{"compound": "Ga2O3 glass", "system": "reaction Ga-O + NH3 → Ga-NH2 + H-O of one molecule with one Ga-O bond, one site chosen for a low-lying TS, d(Ga–O) = 1.78 Å, ∠Ga–O–Ga = 140°, 4 O on the attacked Ga, 2 Ga on the leaving O", "method": "transition-state theory on r2SCAN+rVV10", "remark": "not checked against measurements; a learned potential made the glass; other bonds change too; may be several orders of magnitude too high; the search is unsure in glasses with a metal; the attacked bond doesn't fully break; no tunnelling or back reaction", "common logarithm of the rate constant in s⁻¹ at T = 25 °C, given a molecule neighboring the bond": 8.2, "common logarithm of the rate per bond in s⁻¹ at sorption equilibrium with 1 bar of gas at 25 °C": 1.0}
{"compound": "monoclinic hafnium dioxide", "system": "barium-tungsten pair (BaHf–WHf), charge -2, spin 1, about C1 symmetry, nucleus: O with 2 Hf at 2.05 to 2.07 Å and 1 W at 2.08 Å, 2.08 Å from the atom with the most spin", "method": "r2SCAN on HSE06 geometries", "e²qQ/h for ¹⁷O [MHz]": -3.02, "atomic spin population (Voronoi partitioning) [electrons]": 0.073}
{"compound": "As• defect bonded to one each of Al, Ga and In near the Al2O3/In0.5Ga0.5As(001) (As-terminated) interface", "system": "1.1 Å into the In0.5Ga0.5As from interface 1, the upper As-terminated (001) face of In0.5Ga0.5As against Al2O3, total charge 0, reaction: among the atoms of As-H + HF, a step that breaks As-H, Al-O and F-H and forms As-As, O-Al, O-Al, Al-O, Al-O and H-H", "method": "r2SCAN+rVV10", "remark": "one path at one site in one model; a more direct path may be much lower; an end point may not be fully relaxed; may include a change elsewhere in the stack; not checked against measurements", "activation energy of the forward reaction [eV]": 0.03, "reverse activation energy [eV]": 1.53}
{"compound": "Cl/Si(100)-(2×1) (two Cl per dimer, one on each atom)", "system": "one impact of a neutral 25 eV Ar atom, incidence normal to the surface, impact site 0.1 Å from the uppermost Si atom, passing 0.75 Å from Cl sitting 1.9 Å above the top and 0.10 Å from Si sitting at the top, target at 0 K", "method": "r2SCAN+rVV10 on r2SCAN geometries", "remark": "not checked against measurements; a longer run might end differently; one trajectory, not a mean; too near zero to tell its sign", "E(relaxed slab) + E(departed species at rest) − E(initial slab) − E(free projectile) [eV]": 0.01}
{"compound": "aqueous oxidation of the Si-H bond of SiH-H on an edge of a ten-atom cage cut from silicon and capped with H, as on a (100) face (a cluster model of silicon) by H2O2 with F⁻", "system": "3 extra waters included explicitly, relative to the preassociated etchant at 1 M, multistep oxidation path", "method": "ωB97M-V/SMD//B3LYP-D4", "remark": "this method missed its lab check; the change with temperature is unreliable", "ΔG‡ at 80 °C (maximum rise in G from the reactants or any prior minimum) [kJ mol⁻¹]": 136.7, "log10 of the reaction rate per bond in 1/s from the Eyring equation at 80 °C with the preassociated etchant complex at 1 M": -7.4}
{"compound": "gaseous Mg(EtCp)(NH2)", "system": "name: amido(ethylcyclopentadienyl)magnesium", "method": "ωB97M-V//ωB97X-D3(BJ)", "remark": "not checked against measurements", "vertical ionization potential [eV]": 8.20, "adiabatic IE [eV]": 8.02}
{"compound": "N_O near the interface of the SiO2-capped polar faces of Al0.25Ga0.75N", "system": "5.5 Å into the amorphous SiO2 from interface 2, the N face, (000-1), of Al0.25Ga0.75N against SiO2, at a site bonded to 2 Si, Fermi level at the VBM of Al0.25Ga0.75N, against N2 molecules and O2 molecules", "method": "HSE06", "remark": "one site in one model; its depth differs with its charge; not checked against measurements", "E^f (q = -1) [eV]": 8.17}
{"compound": "gas-phase ligand-exchange reaction ZrCl4 + Al(C2H5)3 → Zr(C2H5)Cl3 + Al(C2H5)2Cl", "method": "collision-limit rate theory on ωB97M-V//ωB97X-D3(BJ)", "remark": "not checked against measurements; no saddle was found, and the real rate may be far lower", "upper limit to log10 of the reaction efficiency k/k_coll at 100 °C (high-pressure limit)": -0.1, "upper limit to log10 of the reaction efficiency k/k_coll at 200 °C (high-pressure limit)": -0.1, "upper limit to log10 of the reaction efficiency k/k_coll at 300 °C (high-pressure limit)": -0.1}